First-principles data

Calculations on the FeB-type SiTi(001) surface (7.5 Å thick film) with LDA yield a WF of 4.20 eV.
With GGA-PBEsol, we obtain for the cubic BSb(110) surface (5.6 Å thick film) a WF of 5.15 eV.
Calculations on a (100) slab of tetragonal lithium iron phosphide (LiFeP) [#129] (3.6 Å thick film) with LDA (remark: doubtful) yield a WF of 4.24 eV.
With RPBE, we obtain for the orthorhombic GeNiPtSi(100) surface [#31] (3.5 Å thick film) a WF of 4.66 eV.
With GGA-PBE, we obtain for a (11-20) slab of trigonal titanium niobium aluminum carbide (TiNbAlC) [#164] (7.7 Å thick film) a WF of 3.38 eV.
Calculations on the orthorhombic AlB<sub>2</sub>N<sub>2</sub>P(100) surface [#44] (7.7 Å thick film) with r²SCAN yield a WF of 4.48 eV.
With GGA-PBEsol, we obtain for the orthorhombic AsPTa<sub>2</sub>(100) surface [#44] (10.1 Å thick film) a WF of 4.73 eV.
With GGA-PBEsol, we obtain for a (010) slab of monoclinic cobalt vanadium selenide (CoV<sub>2</sub>Se<sub>4</sub>) [#12] (8.3 Å thick film) a WF of 4.89 eV.
With GGA-PBEsol, we obtain for the (100) surface of NiCu5 [C2/m] (6.1 Å film) a WF of 5.01 eV.
Calculations on the (0001) surface of Pt2Ga3 [P-3m1] (20.9 Å film) with GGA-PBEsol yield a WF of 4.44 eV.
Calculations on the (10-10) surface of ReRu [P-3m1] (7.1 Å film) with GGA-PBEsol yield a WF of 4.94 eV.
With GGA-PBEsol, we obtain for a two-dimensional structure of GeSSe (biaxially strained in-plane by -1%) (remark: doubtful) a WF of 5.84 eV.